DFT results

* Bi1 Pd14 Zr1 in No. 123, neutral Pd vacancy (VPd) (site 5 of 5), 32-atom host supercell: HSE06 electronic density of states near the Fermi level (within about 0.4 eV) 0.567 states/eV per atom
* In2 Li2 S1 Te3 in No. 5, Sn on the In site (SnIn), substitution level 1/8: optB88-vdW calculated largest spacing between adjacent energy levels near the Fermi level 0.624 eV, calculated ε(lowest unoccupied) − ε(highest occupied) 0.000 eV